First-principles data

r2SCAN+rVV10 predicts that one Ir atom on free-standing monolayer h-BN with a single B vacancy, at 6% biaxial tension (where it lands) has an atoms-in-molecules (AIM) charge on Ir of 0.92 e, a m_Hirshfeld(Ir) of 0.00 μB, a N↑ − N↓ of 0 μB and a shortest Ir–N distance d_min of 1.92 angstrom. r2SCAN+rVV10 gives the etch step (*N)2(*NH)Si(NH2) + HF(g) → (*N)2SiF(NH2)···*NH2 (HF adding across the Si-N back bond (to *NH), with a neighbouring group of the surface as the proton's relay) on NH₂/NH-terminated a-Si₃N₄ (4.3 NH₂ nm⁻², 4.3 NH nm⁻²) (at the Si that starts bonded to N at 1.71, N at 1.71, N at 1.81 and N at 1.85 Å, 1.16 nm² cell) (remark: one patch of a glass that a learned potential made; one site of one small amorphous model; the surface is metastable, as it has a lower form) a highest occupied level of the slab relative to the vacuum level before reaction of -4.52 eV and a vacuum-referenced lowest unoccupied eigenvalue of the slab prior to the step of -0.78 eV. RPBE on r2SCAN geometries predicts that interstitially incorporated Al in amorphous TaN (inserted into the largest voids, then relaxed, average over sites) (remark: the same calculation in r2SCAN missed its lab check; a learned potential made the glass; some hops end in hardly any well; some hops don't start from their lowest state; single hops understate the barrier to diffusion) has a smallest single-jump activation barrier of 1.16 eV and an E_sol at the saddle point of the easiest hop, referenced to bulk Al of 1.88 eV. r2SCAN+rVV10 predicts that the reaction GeH4 → GeH3* + H* (with the H going to the surface's O, opening one of the surface's Si-O bonds) on dehydrated a-SiO₂ (1.4 free OH nm⁻², strained and exposed Si) (cell footprint 1.45 nm²) (remark: one patch of a glass that a learned potential made; the slab has a lower form) has a final-state (FS) bond length of the new H–O bond of 0.97 angstrom and a final-state (FS) bond length of the new Ge–Si bond of 2.35 angstrom. ωB97M-V/SMD//B3LYP-D4 gives the second intermediate along the pathway by which H₃PO₄ breaks the Si–N bond of Si(CH₃)₂(NH₂)-NHSiH₃ (a cluster representing SiCN) in water (3 further explicit waters, etchant at 1 mol/L, associative path; at this point: adduct) a Wiberg bond index (WBI) for the Si-N bond to the departing group of 0.38, a partial charge on the central Si from IAO population analysis of 1.59 e, an intrinsic atomic orbital (IAO) charge of the departing nitrogen of -0.94 e and a new-bond Si–O Wiberg index of 0.66. PBEsol ΔSCF on r2SCAN+rVV10 geometries gives a surface Al atom (bonded to F and 3 O; 1.6 Å below the adsorbate-free surface's top heavy atom) beside intact adsorbed H2O on Al₂O₃ (amorphous, 7.2 surface F per nm²) (θ = 0.90 nm⁻²) (remark: its lab check passed, but had no case like this; one small patch, and a learned potential made the glass; the surface is metastable, as it has a lower form; its calibration, in a metal, may not carry over; a bond of the surface opens) an Al 2p3/2 binding energy (referenced to the vacuum level of the adsorbate-free surface, calibrated to one measured line) of 80.82 eV. ωB97M-V//ωB97X-D3(BJ) gives gaseous W(OMe)3 (name: trimethoxotungsten) a cation energy change on optimisation from the neutral molecule's geometry of -0.91 eV. r2SCAN-D4//ωB97X-D3(BJ) gives the gas-phase dissociative ionization e⁻ + BCl2(SMe) → BCl(SMe) + Cl⁺ + 2 e⁻ (remark: not checked against measurements) a minimum energy thermochemically required for the reaction at 0 K of 17.93 eV. ωB97X-D3(BJ) gives the gas-phase ligand exchange SiCl4 + AlI3 → SiCl3I + AlClI2 a ΔS_r(T = 298 K, P = 1 bar) of 24.3 J/(mol K) and a vibrational zero-point term in Δ_rH of -0.5 kJ mol⁻¹. HSE06 (relaxed in HSE06) gives hydrogen interstitial defect in a-In-Ga-O, In/Ga = 1/2 (site average) (remark: a learned potential made the glass; not checked against measurements; some of its traps are shallow in r2SCAN, and may ionise in a larger cell) an energy of a hydroxyl group with two neighbouring trapped electrons, referenced to the hydride (net charge -1) of -0.34 eV. r2SCAN + transition-state theory with a kT/h prefactor predicts that an N dangling bond (backed by three Ga) near the interface of Si3N4 on the polar faces of GaN (0.9 Å into the GaN from interface 2, the N face, (000-1), of GaN against Si3N4, total charge 0, reaction: N-H → bare N + H on a nearby anion) (remark: one path at one site in one model; not checked against measurements) has a log10(k_f/s⁻¹) with zero-point energy correction at 125 °C of 9.1, a log10(k_f/s⁻¹) with zero-point energy correction at 400 °C of 10.9, a common logarithm of the zero-point-corrected back-reaction rate in s⁻¹ at 125 °C of 10.6 and a common logarithm of the zero-point-corrected back-reaction rate in s⁻¹ at 400 °C of 11.8. LAK on r2SCAN geometries gives a Zn atom (bonded to 4 O; 2.85 Å from the defect) at an O vacancy (charge +2; the missing O was bonded to 2 In and 2 Zn; nearest metals In at 2.0 Å, Zn at 2.4 Å, In at 2.7 Å, Zn at 2.8 Å and In at 3.4 Å) in amorphous In-Ga-Zn oxide (In:Ga:Zn = 4:1:1) (remark: such values missed their lab check; a learned potential made the glass; includes a lasting rearrangement of the glass) a zinc-67 quadrupolar coupling C_Q of -29.9 MHz. r2SCAN ΔSCF on r2SCAN+rVV10 geometries predicts that a Cl atom (in AlCl; bonded to Al) of reacted AlCl3 (split into AlCl (on Mo) and 2 × Cl (on Mo)) on Mo(110) (clean surface) (θ = 0.89 nm⁻²) (remark: not checked against measurements; other products may be lower; a charge-transfer final state, so the main line may lie higher) has a Cl 2p3/2 binding energy shift relative to Cl bonded to Al in gas-phase AlCl₃ (work function of the adsorbate-free surface added) of -3.09 eV and a screening term in ΔE_B(Cl 2p3/2) relative to Al-bound Cl in AlCl₃(g), with the adsorbate-free work function φ added to the Fermi-referenced E_B of -2.27 eV. PBE0-D3(BJ)/SMD//B3LYP-D4 gives the reaction of Ti(OH)₃-NH₂ (a model cluster for the oxidized titanium nitride surface) with H₂O₂ in water that breaks the Ti–N bond without O–O cleavage (3 additional explicit H₂O, etchant at 1 mol L⁻¹, path starting with binding of the new group at the metal center) (remark: this method missed its lab check; the metal has fewer neighbors than in many solids, so may react far more easily than its film; the metal may hold too few waters; ωB97M-V's barriers on metals are below measured ones) a ΔG‡(25 °C, largest rise from reactants or any earlier minimum) of 48.2 kJ mol⁻¹ and a base-10 logarithm of the per-bond Eyring rate in s⁻¹ at 25 °C and an etchant concentration of 1 mol L⁻¹ of 4.3. harmonic transition-state theory on RPBE//rev-vdW-DF2 predicts that the surface reaction SiH₂Cl₂* → SiH₂Cl* + Cl* on the Si-terminated PtSi(011) surface (axes b < a < c) (remark: the reactant is unbound in this method, so this means little) has a lg(k_fwd/s⁻¹) at 200 °C of 5.4, a lg(k_fwd/s⁻¹) at 300 °C of 6.6 and a lg(k_fwd/s⁻¹) at 400 °C of 7.4. BEEF-vdW on rescaled rev-vdW-DF2 geometries gives hydrogen replacing one aluminum atom in the outermost layer of the (111) surface of Al₃Sc terminated by aluminum and scandium (H sits at the side of the vacancy, whose formation is included) (remark: the same calculation in rev-vdW-DF2 missed its lab check on pure metals; metastable, as the impurity lies lower away from the site) a substitution energy (H taken from gaseous ½ H2, Al returned to solid Al) of 0.76 eV and an impurity segregation energy, E(this site) − E(same site type 4.9 Å deep) of -1.03 eV. PBE0-D3(BJ)//ωB97X-D3(BJ) gives the gas-phase dissociative ionization e⁻ + GaCpMe → GaCp + CH3⁺ + 2 e⁻ (remark: not checked against measurements) a minimum energy thermochemically required for the reaction at 0 K of 10.31 eV. HSE06 on r2SCAN geometries gives a Ga atom (bonded to 5 O; to 4 O without the defect; 2.39 Å from the defect) at interstitial H (charge -1; as a hydroxyl; nearest metals Ga at 2.4 Å, In at 2.5 Å, In at 2.8 Å, In at 3.2 Å and Zn at 3.3 Å) in amorphous InGaZnO₄ quenched at 3 K/ps (remark: such values missed their lab check; a learned potential made the glass; it may ionize in a larger cell; metals trap two of the electrons, and in HSE06 such forms are almost never as stable as charge +1; includes a lasting rearrangement of the glass) a ⁷¹Ga quadrupole coupling constant (C_Q) of -11.7 MHz. scalar-relativistic r2SCAN predicts that an isolated neutral P–As atom pair (state: lowest found, ratio: interaction energy / unscreened nuclear repulsion energy) (remark: not checked against measurements) has a screening function χ at an internuclear separation of 1.8 Å of -0.000888 and a screening function χ at an internuclear separation of 2 Å of -0.00120. PBEsol on r2SCAN+rVV10 geometries gives a free-standing (110) film of 8 cation layers cut from polar orthorhombic (Pca21) HfO2 (polar axis c, at +1.5% biaxial strain, bare) (remark: not checked against measurements) a surface energy γ (mean of both faces, relative to the equally strained crystal) of 1.6 J/m², an E_rel (ref. bulk m-phase, P21/c, at zero strain) of 550.4 meV per cation, an energy of the bulk counterpart under the same strain above the strain-free bulk P21/c phase of 79.5 meV per cation and a magnitude of the vacuum-level step across the film of 0.00 eV. r2SCAN-D4/SMD//B3LYP-D4 with 12 explicit outer waters gives the aqueous half-reaction [Mo(OH)3(H2O)3]⁺ + e⁻ ⇌ [Mo(OH)3(H2O)3] (remark: the method's mean absolute error on like measurements is 0.30 V) a standard reduction potential E° versus the standard hydrogen electrode of -0.66 V. binary-encounter-Bethe (BEB) theory on Hartree-Fock orbitals with an ωB97M-V threshold predicts that gaseous Sn(SH) (name: (sulfanyl)tin) (remark: not checked against measurements) has a 8 eV total electron ionisation (EI) cross-section of 0.284 Å², a 10 eV total electron ionisation (EI) cross-section of 0.889 Å², a 12 eV total electron ionisation (EI) cross-section of 2.05 Å², a 15 eV total electron ionisation (EI) cross-section of 3.66 Å², a 20 eV total electron ionisation (EI) cross-section of 5.91 Å² and a 30 eV total electron ionisation (EI) cross-section of 8.20 Å². transition-state theory on r2SCAN+rVV10 gives the reaction thiophene → C4H3S* + H* (by C-H scission) on bare Cu(111) slab (0.88 nm² surface unit cell, gas-phase pressure of 10 Pa) (remark: this method missed its lab check on sticking probabilities; assumes that the H is carried off) a log10 of the site-normalized net reaction rate in s⁻¹ at 150 °C, with competing channels neglected of -3.0, a log10 of the site-normalized net reaction rate in s⁻¹ at 250 °C, with competing channels neglected of -2.2, a log10 of the site-normalized net reaction rate in s⁻¹ at 350 °C, with competing channels neglected of -1.7 and a log10 of the site-normalized net reaction rate in s⁻¹ at 450 °C, with competing channels neglected of -1.3. PBE0-D3(BJ) predicts that the gas-phase reaction InH2(NiPr2) → InH3 + iPrN=CMe2 (remark: not checked against measurements) has a reaction enthalpy ΔH_r at T = 298 K of 88.8 kJ mol⁻¹ and a reaction entropy change at 298 K, 1 bar of 169 J/(mol K). B2GP-PLYP-D3(BJ)//ωB97X-D3(BJ) gives the gas-phase dissociative ionization e⁻ + InMe2Ph → InMePh + CH3⁺ + 2 e⁻ (remark: not checked against measurements) a minimum energy thermochemically required for the reaction at 0 K of 12.45 eV. PBE0-D4//rev-vdW-DF2 predicts that solid C10H36N10Si2 (SMILES CN(C)N[SiH](NN(C)C)N(N(C)C)[SiH](NN(C)C)NN(C)C) (molecular crystal, space group P-1, 4 formula units per primitive cell) (remark: the same calculation in rev-vdW-DF2 missed its lab check on differences between like compounds) has an E_sub (no ZPE or thermal corrections) of 112.3 kJ mol⁻¹, an estimated sublimation enthalpy ΔH_sub at 298 K (static ΔE_sub − 2RT) of 107.3 kJ mol⁻¹ and a D4 dispersion correction to the static sublimation energy of 117.7 kJ mol⁻¹. ωB97M-V//ωB97X-D3(BJ) gives the gas-phase dissociation TeH(SMe)⁻ → Te(SMe)⁻ + H (remark: not checked against measurements) a D(0 K) of 1.43 eV. scalar-relativistic LDA gives an isolated neutral Ca–W atom pair (lowest state found, head-on (180° c.m. scattering), c.m. energies) (remark: not checked against measurements) a distance of closest approach at 300 eV of 0.838 angstrom, a distance of closest approach at 1000 eV of 0.610 angstrom and a distance of closest approach at 3000 eV of 0.4346 angstrom. RPBE gives a Si dangling bond (backed by one Ge, one O and one Si) near the interface of HfO2/SiO2 on Si0.75Ge0.25(001) strained to Si (0.6 Å into the Si0.75Ge0.25 from interface 1, the upper (001) face of Si0.75Ge0.25 against SiO2, total charge 0, reaction: Si• + H2S → Si-SH + H) (remark: one path at one site in one model; the released atom ends up bonded, not free; more than one step, with one saddle converged; not checked against measurements) an activation barrier in the forward direction of 0.16 eV and a reverse activation energy of 0.26 eV. DFT-HSE06 gives V_O with added H near the a-Al₂O₃/a-InGa₃Zn₂O₈ interface (5.2 Å into the a-Al₂O₃ from interface 1) (remark: one site in one model; the passivant doesn't stay bonded at the defect; this method missed its lab check) an isotropic part of the 27Al hyperfine tensor at the atom with the largest spin, charge state +2 of 549.4 MHz. DFT-HSE06 predicts that Zn on Y's site in cubic Y2O3 [Ia-3] (in its lowest form at each charge) (remark: it may have changed its form; not checked against measurements) has a ΔE_f (q = -1, E_F = E_VBM) at a hydrostatic volume change ΔV/V_0 = +1.5% of 46 meV and a change in defect formation energy at +2% biaxial strain in the (001) plane, most favorable orientation, charge state -1, Fermi level at the VBM of -35 meV. r2SCAN with spin–orbit coupling + Boltzmann transport with a constant mean free path gives D022 TaNi3 [I4/mmm] (r2SCAN structure) (remark: the same calculation in r2SCAN missed its lab check) an ordinary Hall coefficient for B ∥ a and ω_cτ ≪ 1 at 295 K (R_H < 0 for electrons) of 1.30 ×10⁻¹⁰ m³/C, an ordinary part of the weak-field Hall coefficient at 295 K for H//c (R_H < 0 if electron-like) of 0.434 ×10⁻¹⁰ m³/C and a direction-averaged initial slope dρ_H/dB of the ordinary Hall resistivity at 295 K (negative if electron-like) of 1.01 ×10⁻¹⁰ m³/C.